Calculated properties

| Compound | Space group | Case | Theory | Result |
|---|---|---|---|---|
| ILiO2 | P4_2/ncm, #138 | - | PBEsol+D3 | elastic modulus C33 79.84 GPa; elastic modulus C44 19.41 GPa; Poisson's ratio νH in the Hill approximation 0.303 |
| ordered Zn0.5Cd0.5InF3 | P4/mmm, #123 | under 3 GPa | mBEEF | volume 15.7 Å3/atom |
| Mo2Se2Te4V | P3m1, #156 | - | r2SCAN+rVV10 | magnetization M 0.12 Bohr magnetons per atom |
| CoCu3 | I4/mmm | - | PBEsol | elastic modulus C33 220.9 GPa; elastic modulus C44 110.4 GPa; Poisson's ratio νH in the Hill approximation 0.327; longitudinal sound velocity vl (polycrystalline) 5.408 km s⁻¹; shear sound speed (polycrystalline) 2.740 km s⁻¹; Debye temperature (elastic) 409.9 K |
| AsS4Sc4 | C2/m, #12 | - | PBEsol | Debye temperature (elastic) 456.4 K |
| C8O4Te2 | Pca2_1, #29 | - | rVV10 | calculated lowest direct bandgap 1.127 eV |
| ordered Mg0.5Cd0.5H2F4 | F222, #22 | - | SevenNet-0+D3(BJ) (machine-learned potential) | softest optical mode frequency at q = 0 (negative if unstable) 62.67 cm⁻¹ |
| A15 trimolybdenum silicide | - | ε_[001] = -1.5%, uniaxial | PET-OMAD-S (machine-learned potential) | strain energy per atom 4.491 meV atom⁻¹; applied uniaxial stress (σ > 0 for tension) -6.824 GPa |